First-principles data

ωB97M-V//ωB97X-D3(BJ) gives the gas-phase dissociation dmap⁺ (rearranged) → CH2NMe2⁺ + MeCHO (parent molecule: 1-dimethylamino-2-propoxyl radical) (remark: not checked against measurements) a dissociation energy at 0 K of 0.71 eV.
ωB97M-V//ωB97X-D3(BJ) gives the gas-phase reaction CF2I2⁻ → CFI2⁻ + F (remark: not checked against measurements) a dissociation energy at 0 K of 3.98 eV.
ωB97M-V//ωB97X-D3(BJ) gives the gas-phase Cl-loss channel [InCl(NH2)2]⁺ → [In(NH2)2]⁺ + Cl (remark: not checked against measurements) a dissociation energy at 0 K of 1.80 eV.
ωB97M-V//ωB97X-D3(BJ) predicts that the gas-phase dissociation Hdmap⁺ → CH3CH(CH2)OH + NMe2⁺ (parent molecule: 1-dimethylamino-2-propanol) (remark: not checked against measurements; a ground state's spin is unsure; the ion is taken intact, though it has a lower isomer) has a dissociation energy at 0 K of 4.73 eV.
ωB97M-V//ωB97X-D3(BJ) gives the gas-phase dissociation Si(SiH3)Cl3⁻ → SiCl3 + SiH3⁻ (remark: not checked against measurements) a dissociation energy at 0 K of 2.48 eV.
ωB97M-V//ωB97X-D3(BJ) predicts that the gas-phase dissociation SeH(SiMe3)⁻ (in loosely held pieces) → SeH + SiMe3⁻ (remark: not checked against measurements; the ion is at best metastable) has a dissociation energy at 0 K of 2.04 eV.
ωB97M-V//ωB97X-D3(BJ) gives the gas-phase dissociation SiMe2(vinyl)⁺ → SiMe2 + C2H3⁺ (remark: not checked against measurements) a dissociation energy at 0 K of 5.46 eV.
ωB97M-V//ωB97X-D3(BJ) gives the gas-phase reaction MoOCl4⁻ → MoOCl3⁻ + Cl (remark: not checked against measurements; unsure, as CCSD(T) disagrees) a dissociation energy at 0 K of 3.23 eV.